| crystal | case | theory | remark | result |
|---|---|---|---|---|
| amorphous SiO2 with 4.1 OH per nm² | band of the Hf-N stretch of N bonded to two C and Hf (mixed with the rock of CH3 bonded to C; skeletal bend at N bonded to two C and Hf; the higher in wavenumber of 2 such; one mode per cell) at the reacting site before the step O-H* + O-Hf(NEtMe)3* → (O)2Hf(NEtMe)2* + HNEtMe (earlier: Hf(NEtMe)4 binds at O-H and loses NEtMe as HNEtMe), 1.5 nm² cell | rev-vdW-DF2 | such values missed their lab check in r2SCAN+rVV10; one small patch, and a learned potential made the glass | vibrational frequency in the harmonic approximation 569 cm-1 |
| Si(100)-(2×1) with the dangling bond of each dimer atom saturated by H | band of the rock of CH3 bonded to Si (the highest in wavenumber of 3 such; 3 modes per cell) at the reacting site after the step Si-H* + SiMe3(NMe2) → Si-SiMe3* + HNMe2, supercell cross-section 1.2 nm² | rev-vdW-DF2 | the product may have lower forms | intensity-weighted harmonic frequency ΣI_iω_i/ΣI_i 827 cm-1 |